R-3m Bi3Se4(0001) on Fm-3m BaF2(111), fit 2; r2SCAN+rVV10 with HSE06 band edges (remark: this method failed a lab check: a barrier's change between two metals on one substrate); n-type barrier height 4.69 eV; p-type barrier height 4.14 eV
P63mc CdS(11-20) on Ia-3 Sc2O3(100); r2SCAN+rVV10; work of separation 1.03 J/m2; shortest nearest-neighbor distance across the interface 2.10 Å; interface dipole Δ 1.61 eV
InAs0.4375P0.5625/In0.5Al0.5As0.75P0.25 on InP(001); HSE06 with spin–orbit coupling; ΔEc (In0.5Al0.5As0.75P0.25 relative to InAs0.4375P0.5625) 0.534 eV; ΔEv (InAs0.4375P0.5625 relative to In0.5Al0.5As0.75P0.25) 0.158 eV; calculated bandgap of InAs0.4375P0.5625 0.896 eV; calculated bandgap of In0.5Al0.5As0.75P0.25 1.59 eV
LaYScAlO6 (P2_1, monoclinic); r2SCAN meta-GGA; volumetric mass density 5.62 g/cm³; decomposition energy (negative if stable) 40 meV atom⁻¹; cohesive energy Ec 6.98 eV/atom
2D heterostructure ZrSSe/PtSTe; HSE06 with r2SCAN's spin-orbit shift (remark: unreliable, as it has next to no gap); calculated bandgap of PtSTe 1.23 eV; calculated bandgap of ZrSSe 1.38 eV
Fm-3m BaF2(111) on Cmcm La3TaO7(110), fit 2; r2SCAN+rVV10 with HSE06 band edges; ΔEv (BaF2 relative to La3TaO7) -3.61 eV; ΔEc (BaF2 relative to La3TaO7) 0.301 eV
Zn4BeSi2O8(O2) (P2_1, monoclinic); r2SCAN meta-GGA; heat of formation -2.08 eV/atom
Hg5Al2Te8 (I-4m2, tetragonal); HSE06 hybrid DFT; minimum direct CB1–CB2 splitting near the CBM (HSE06, up to 5 eV) 0.45 eV
rhombohedral Ga2O3 (0001)/WS2 (0001); r2SCAN+rVV10; work of separation 0.478 J/m2; shortest nearest-neighbor distance across the interface 2.74 Å; interface dipole Δ 0.629 eV
NaBiO3 (0001)/Nb2O5 (100); r2SCAN+rVV10; work of separation 0.472 J/m2; shortest nearest-neighbor distance across the interface 2.23 Å; interface dipole Δ -1.58 eV
LiTh2B3N6 (C2/c, monoclinic); DFT (PBEsol); volumetric mass density 6.95 g/cm³
Pd3Al on amorphous ZrO2; r2SCAN meta-GGA (remark: a learned potential made the glass; this method failed a lab check: effective work function on HfO₂); effective workfunction Φ_eff 4.41 eV
ZrNi2Be3 (021) (Cmmm, orthorhombic), no spin; r2SCAN meta-GGA; work function 4.46 eV
Ir (111)/CuAl2 (110); r2SCAN+rVV10; work of separation 5.30 J/m2; shortest nearest-neighbor distance across the interface 2.47 Å; work function difference (Ir minus CuAl2) 1.05 eV
Ca2Bi2O7 (Fd-3m, cubic); r2SCAN meta-GGA; in-plane strain ε at the best symmetry-conserving match to a cubic LaAlO3(001) substrate 0.50 %; area of the smallest supercell lattice-matched to cubic LaAlO3(001) within 2% 57 Å²; in-plane strain ε at the best symmetry-conserving simple match to a cubic LaAlO3(001) substrate 0.50 %; epitaxial strain on cubic LaAlO3(001) (best simple lattice match) 0.5 %
Ta3B2 (111)/BaSnO3 (110); r2SCAN+rVV10 (remark: this method failed a lab check: work of separation); work of separation 3.74 J/m2
Y3Zr3NiSb2 (P-62m); DFT (PBEsol); compression modulus 84 GPa
bilayer MnSb2Te4; r2SCAN+rVV10; normal interface stiffness (Knn) 31.2 GPa/nm; interlayer sliding stiffness 15.1 GPa/nm; interlayer distance between facing atomic planes 3.08 Å
MgZr3N (Pm-3m), partner: Mg(0001); r2SCAN+rVV10; interfacial adhesion work W_adh with Mg(0001) at the r²SCAN+rVV10 level 2.56 J/m2; ratio of work of adhesion to work of cohesion for the interface with Mg(0001) (DFT, r2SCAN+rVV10) 1.81
Ag2ZnSnS4 (001) grown on cubic LaAlO3 (100); r2SCAN+rVV10 with HSE06 band edges; ΔEv (Ag2ZnSnS4 relative to LaAlO3) 1.45 eV; ΔEc (Ag2ZnSnS4 relative to LaAlO3) -2.09 eV
PbTiO3/SrSnO3 heterostructure, coherently strained to (001)-oriented AgNbO3; a dielectric-dependent hybrid with spin–orbit coupling; ΔEv (PbTiO3 relative to SrSnO3) 1.83 eV; calculated bandgap of PbTiO3 2.46 eV; calculated bandgap of SrSnO3 4.66 eV
monolayer MoSSe (S side down) on VS2; r2SCAN+rVV10 with HSE06 band edges (remark: this method failed a lab check: a barrier's change between two contacts, against spectra); n-type barrier height 1.11 eV; p-type barrier height 0.839 eV
Si (100) grown on OsP2 (101); r2SCAN+rVV10 with HSE06 band edges; ΔEv (Si relative to OsP2) 0.346 eV; ΔEc (Si relative to OsP2) 0.0844 eV
In0.3125Ga0.6875As0.125Sb0.875/In0.125Al0.875As0.1875Sb0.8125 heterostructure, coherently strained to (001)-oriented GaSb; HSE06 with spin–orbit coupling; ΔEc (In0.125Al0.875As0.1875Sb0.8125 relative to In0.3125Ga0.6875As0.125Sb0.875) 0.683 eV; ΔEv (In0.3125Ga0.6875As0.125Sb0.875 relative to In0.125Al0.875As0.1875Sb0.8125) 0.469 eV; calculated bandgap of In0.3125Ga0.6875As0.125Sb0.875 0.333 eV; calculated bandgap of In0.125Al0.875As0.1875Sb0.8125 1.49 eV
SrGe2As2 (P4_2mc, tetragonal); r2SCAN meta-GGA; lattice mismatch strain on Si(001) (best symmetry-preserving match) 0.4 %; minimum coincidence cell area A_min on Si(001) (misfit ≤ 2%) 59 Å²; epitaxial strain on Si(001) (best simple symmetry-preserving lattice match) 0.4 %; lattice mismatch strain with Si(001) at the best simple match 0.4 %
RbBr (100)/FeSi (100); r2SCAN+rVV10; work of separation 0.426 J/m2; shortest nearest-neighbor distance across the interface 2.60 Å; interface dipole Δ -1.97 eV
Fm-3m PbSe(100) on Fm-3m SrSe(100); r2SCAN+rVV10; work of separation 0.862 J/m2; shortest nearest-neighbor distance across the interface 3.08 Å; interface dipole Δ 0.955 eV
SiO2 (110) (I-42d) grown on ZnO (10-10); r2SCAN+rVV10 with HSE06 band edges; ΔEv (SiO2 relative to ZnO) -2.22 eV; ΔEc (SiO2 relative to ZnO) 3.09 eV
hexagonal GaN (10-10)/Na2PtO2 (011); r2SCAN+rVV10; work of separation 1.68 J/m2; shortest nearest-neighbor distance across the interface 2.10 Å; interface dipole Δ 3.86 eV
trigonal Si3N4 (10-10) grown on Cu3TaS4 (110); r2SCAN+rVV10 with HSE06 band edges; ΔEv (Si3N4 relative to Cu3TaS4) -0.788 eV; ΔEc (Si3N4 relative to Cu3TaS4) 2.51 eV
KF (100)/K2S3 (110), fit 2; r2SCAN+rVV10; work of separation 0.199 J/m2; shortest nearest-neighbor distance across the interface 2.61 Å; interface dipole Δ -0.263 eV
Hf2Te (C2/m, monoclinic); r2SCAN meta-GGA; modulus of rigidity 42 GPa; Young's modulus (Y) 109 GPa